Computed values

Compound & Space group & System & Method & Result \\
\hline
InGa$_{3}$B$_{2}$N$_{6}$ & P3m1, trigonal & - & PET-OMAD-S (machine-learned potential) & lowest optical phonon frequency at Γ (imaginary shown as negative) 64.36 cm^-1 \\
HfNb$_{2}$C$_{3}$ & C2/m, monoclinic & C2/m ordered phase, 39% dissimilar pairs & DFT (r2SCAN) & DOS near E$_{F}$ (about ±0.4 eV) 0.293 states/eV per atom \\